orthorhombic SrCaPd2Sn4 in Amm2, (010) surface, SrCaPd2Sn4-terminated, with SrCaPd2Sn4 beneath; r²SCAN; tensile surface stress averaged over directions 1.4 N/m
orthorhombic Fe5Al6 in Immm, (001) surface, Fe-terminated, with 2 Al beneath; r²SCAN; tensile surface stress averaged over directions 2.7 N/m
β1-NiZn in P4/mmm, (101) surface, NiZn-terminated, with NiZn beneath; r²SCAN; tensile surface stress averaged over directions 2.9 N/m
TiGa2 in I41/amd, (101) surface, ending in Ga over Ga, Ga and Ti; r²SCAN; tensile surface stress averaged over directions 2.4 N/m
trigonal Hf6CN2 in P-31m, (10-11) surface, Hf-terminated, with N, Hf, Hf and C beneath; r²SCAN; tensile surface stress averaged over directions 0.9 N/m
SrMg2Ag in Cmcm, (001) surface, ending in Mg over SrAg; r²SCAN; tensile surface stress averaged over directions 0.1 N/m
trigonal CaZn2P2 in P-3m1, (10-12) surface, terminated by half a layer of Ca, with Zn beneath; r²SCAN; tensile surface stress averaged over directions 0.2 N/m
Sc4CSb2 in I4/mmm, (001) surface, ending in Sc over Sb; r²SCAN; tensile surface stress averaged over directions 0.4 N/m
hexagonal EuCuAs in P6_3/mmc, (0001) surface, terminated by half a layer of Eu, with CuAs beneath; r²SCAN; tensile surface stress averaged over directions -0.1 N/m
tetragonal YCuAs2 in P4/nmm, (100) surface, YCuAs2-terminated, with YCuAs2 beneath; r²SCAN; tensile surface stress averaged over directions 0.1 N/m
La3FeGaS7 in P63, (10-10) surface, ending in half a plane of Fe over 2 S; r²SCAN; tensile surface stress averaged over directions -0.3 N/m
L21 LaCu2In, (100) surface, terminated by half a layer of Cu, with LaIn beneath; r²SCAN; tensile surface stress averaged over directions 1.5 N/m
wurtzite copper hydride, (11-20) surface, CuH-terminated, with CuH beneath; r²SCAN; tensile surface stress averaged over directions 0.2 N/m
double perovskite lanthanum zinc titanate, (001) surface, terminated by half a layer of La2O2, with 2 O, ZnTi, 2 O and La2O2 beneath; r²SCAN; tensile surface stress averaged over directions -0.4 N/m
monoclinic Ni5Sb2 in C2/m, (20-1) surface, NiSb-terminated, with Ni3Sb beneath; r²SCAN; tensile surface stress averaged over directions 2.4 N/m
tetragonal Sr7Bi3O2 in I4/mmm, (101) surface, terminated by half a layer of Sr, with SrO beneath; r2SCAN+rVV10; tensile surface stress averaged over directions 1.1 N/m